{"compound": "Mg₂Cd₃S₅(100) surface", "space_group": "No. 119", "system": "6.1 Å film", "method": "SOGGA", "ionization energy [eV]": 5.8}
{"compound": "MgLa₂Y(110) surface", "space_group": "No. 99", "system": "5.2 Å film", "method": "HSE", "remark": "doubtful: it includes the strain energy of another functional's geometry", "specific surface energy [J m⁻²]": 0.8}
{"compound": "Sb3Te2Se2", "space_group": "C2/m", "method": "HISS", "density of electronic states g(E) within roughly 0.4 eV on either side of the Fermi level [states/eV per atom]": 0.271}
{"compound": "NbW₃S₆Te₂", "space_group": "No. 156", "method": "r²SCAN+D3(BJ)", "density of electronic states g(E) within roughly 0.4 eV on either side of the Fermi level [states/eV per atom]": 0.249}